Simulation summary

AgCuIn2Te2S2 (C2); HSE06 hybrid DFT; calculated VBM–CBM gap: 0.92 eV